First-principles data

Calculations on Be2 Bi3 Ge2 P1 [C2] with PET-OMat-S (machine-learned potential) yield an elastic Debye temperature of 234.2 K.